Calculated properties

BEEF-vdW predicts that Co_Rh (next to 8 Hf and 6 Rh) in Rh3MnHf4 in No. 123 (1-in-12 replacement) (remark: doubtful) has a net μ_spin per cell of 0.916 Bohr magnetons.
r²SCAN predicts that Hf2Ge in No. 140 has a unit cell dimension a of 6.607 Å and a cell length c of 5.276 Å. In the lab, it shows a = 6.574, c = 5.361 Å (CuAl2 type).
HSE12 predicts that the (10-10) surface plane of AlTaTi in No. 194 (15.8 Å thick film) (remark: doubtful: it includes the strain energy of another functional's geometry) has a specific surface energy of 2.76 J/m².
HSE gives As substituting for Te (site 4 of 6) in Zn7SeTe6 in R3m (1 in 18) a calculated widest DOS gap near the Fermi level E_F of 1.542 eV and a calculated gap between the highest occupied and lowest unoccupied levels of 0.000 eV.
GGA-PBEsol gives the (010) surface of Ag2HgSnS3Te in Cm (8.2 Å film) an E_vac − E_VBM of 5.79 eV.
GGA-PBEsol gives USbS in No. 129 a calculated band gap E_g of 0.00 eV.
MACE-MPA-0 (machine-learned potential) predicts that the (100) surface plane of NiPdCaP2 in No. 119 (8.0 Å thick film) has a specific surface energy of 0.95 J/m².
GGA-PBEsol gives LiNbO3-type zinc metastannate in No. 161 an incompressibility of 186 GPa.
GGA-PBEsol predicts that Al2Ti5C2N in No. 166 has a density of states within about 0.4 eV of the Fermi energy of 0.386 states/eV per atom.
HSE gives a neutral W vacancy (site 2 of 3) in VW5N6 in P-6m2 (48-atom cell) a density of states within about 0.4 eV of the Fermi energy of 0.310 states/eV per atom.
HSE predicts that Ge_Si^{0} (site 4 of 7) in Sn2Ge3Si7 in No. 6 (24 atoms per supercell) has a calculated widest DOS gap near the Fermi level E_F of 0.833 eV and a calculated gap between the highest occupied and lowest unoccupied levels of 0.833 eV.
HSE gives MoSi2O6 in C2/c a volume per atom of 11.3 A^3/atom.